Within AM05, rhombohedral Pt3In2Te2 (R-3m) is found to have a density of states within about 0.2 eV of the Fermi level of 0.394 states/eV per atom. Within HSE06 hybrid DFT, Pt2Mo-type VNi2 (-2.4% biaxial strain in the (001) plane) is found to have a lowest optical phonon at the zone centre (negative if imaginary) of 199.9 cm⁻¹. Within EAM (force field), TaPt (Cmcm) (+3% biaxial strain in the (010) plane, other dimensions held) is found to have an energy relative to the unstrained cell of 34.81 meV/atom and a mean in-plane stress, positive in tension of 10.05 GPa. Within DFT (PBEsol), rhombohedral Er2BiTe (R-3m) (on the lattice of Y2BiTe) is found to have a density of states within about 0.2 eV of the Fermi level of 3.759 states/eV per atom, a mean Fermi velocity of 0.363 10⁵ m/s, a spin polarisation near the Fermi level of -96.86 % and a largest spin moment on one atom of 2.485 μB.